intermediate in the aqueous cleavage of the Mo-N bond of MoO2(OH)-NHMoO2OH (a cluster model of the oxidised surface of a nitride of Mo) by F⁻, 3 further explicit waters, etchant at 1 mol/L, a path on which the metal first binds the new group; at this point: with the bond whole and a new group other than water on the metal; ωB97M-V/SMD//B3LYP-D4; WBI(Mo–N_leaving) 0.23; IAO net charge q(Mo) of the central atom 1.89 e; q_IAO(leaving N) -0.97 e; bond order (Wiberg) of the new Mo–F linkage 0.51